Simulation summary

Within r²SCAN, AgCu (R-3m) (-0.75% uniaxial strain along [0001]) is found to have a density of states within about 0.2 eV of the Fermi level of 0.273 states/eV per atom, a mean Fermi velocity of 12.82 10⁵ m/s, an energy relative to the unstrained cell of 0.428 meV/atom and a uniaxial stress, positive in tension of -1.221 GPa.